DFT results

Calculations on the reaction CH3OH* → CH3O* + H* on Ru(10-15) precovered with 1.2 chd per nm² (1.69 nm² cell, chd: 1,3-cyclohexadiene) with RPBE//rev-vdW-DF2 (remark: any barrier to entering the layer is left out) yield an ETS relative to the gas-phase reactant of 0.39 eV.
With r²SCAN+rVV10//rev-vdW-DF2, we obtain for the reaction HCHO* → CH2* + O* on Rh(111) precovered with 1.9 (Cp) per nm² (1.57 nm² cell) (remark: the same calculation in rev-vdW-DF2 missed its lab check on clean surfaces' barriers; any barrier to entering the layer is left out; the slab's lower magnetic state isn't used) an ETS relative to the gas-phase reactant of -0.25 eV.
Calculations on CH3OH* → CH3* + OH* on Mo(110) precovered with 8.0 O atoms/nm² (surface cell area 1.12 nm²) with RPBE//rev-vdW-DF2 (remark: any barrier to entering the layer is left out) yield an ETS relative to the gas-phase reactant of 0.97 eV.
Calculations on the elementary step Ir(CH2CHCH2)3* → Ir(CH2CHCH2)2(CH2CCH2)* + H* on CO-covered Ir(111) with 5.6 preadsorbed CO per nm² (surface cell area 1.61 nm²) with r²SCAN+rVV10//rev-vdW-DF2 (remark: the same calculation in rev-vdW-DF2 missed its lab check on clean surfaces' barriers; the barrier may be too low, as DFT didn't follow the whole path; any barrier to entering the layer is left out) yield an ETS relative to the gas-phase reactant of -1.04 eV.
Calculations on the reaction AlH3(N(CH3)3)* → AlH3* + N(CH3)3* on Al-terminated θ-CuAl2(001) precovered with 21.9 Cu per nm² (1.46 nm² cell) with rev-vdW-DF2 (remark: this method missed its lab check on clean surfaces' barriers; the layer has a lower arrangement that the search missed; the surface itself rearranges; counts from the reactant's rearranged layer; the layer is metastable) yield an ETS relative to the gas-phase reactant of -1.77 eV and a change in transition-state energy from the clean surface, with both energies relative to the gas of -0.84 eV.
Calculations on Ni(CH2CHCH2)2* → Ni(CH2CHCH2)* + CH2CHCH2* on I-precovered (5.2 nm⁻²) Ni/Si-terminated NiSi(111) (surface cell area 1.16 nm²) with RPBE//rev-vdW-DF2 (remark: the saddle has no imaginary mode on a rigid slab; the surface itself rearranges; the top lies below the separated reactants or products) yield an ETS relative to the gas-phase reactant of 1.74 eV and a change in transition-state energy from the clean surface, with both energies relative to the gas of 2.71 eV.